r2SCAN with HSE06 band edges run on orthorhombic Sc2Se3 (scandium selenide) (Fddd, orthorhombic), arsenic substitutional on selenium (AsSe), Wyckoff position 32h (0.12, 0.37, 0.21) (remark: further charges may be stable) finished: acceptor ionization energy (0/1-) = 0.37 eV, charge-state transition level (0/1-) under the CBM = 1.08 eV
DFT-r2SCAN run on cubic Y2O3, vacancy–vacancy defect pair (VY–VO) (remark: at or just beyond a band edge in HSE06) finished: charge-state transition level (3-/4-) referenced to the VBM = 5.10 eV